Simulation summary

With PET-OMat-S (machine-learned potential), we obtain for Sc2IrRuCo4C2 (space group No. 139) a C44 of 87.48 GPa, a Poisson's ratio (Hill) of 0.293, an aggregate compressional wave velocity V_P of 6.223 km s⁻¹, a transverse wave speed c_T in a polycrystalline solid of 3.368 km s⁻¹ and a Debye temperature from elastic wave velocities of 488.3 K.
With rev-vdW-DF2, we obtain for HfSn2S2Se4 (space group No. 156) a reciprocal of the direction-averaged inverse hole effective mass of 0.603 m_0, a Hill shear modulus of 20.43 GPa, a Hill-averaged Young's modulus of 50.89 GPa, a C11 of 113.1 GPa and a C12 of 27.60 GPa.
Calculations on Rh3CuAl4 (space group P4/mmm) with PBEsol yield a volume per atom of 13.1 Å³/atom.
Calculations on Fe3CoN4 (space group P-43m) with PBEsol yield a volume per atom of 9.3 Å³/atom.
Calculations on Cu2InGaS4 (space group No. 121) with PET-OMAD-S (machine-learned potential) yield a volume per atom of 19.5 Å³/atom.
With r²SCAN, we obtain for SrPt2AlGe (space group No. 129) (cell parameters taken from SrPt2SnGe) a mean distance to the closest neighbouring atom of 2.753 Å and a mean Al-site bond distance (CN = 4) of 2.609 Å.
With PBEsol, we obtain for NbMn2Fe (space group P4/mmm) a density of states within about 0.2 eV of the Fermi energy of 1.131 states/eV per atom, a mean magnitude of the group velocity on the Fermi surface of 2.574 10⁵ m/s, a spin polarization near the Fermi level of 41.88 %, a Hill shear modulus of 80.53 GPa, a Hill-averaged Young's modulus of 216.2 GPa and a C11 of 320.0 GPa.
With MS-B86bl, we obtain for HfCuSi (space group No. 62) (remark: doubtful: it includes the strain energy of another functional's geometry) a heat of formation of -0.60 eV per atom.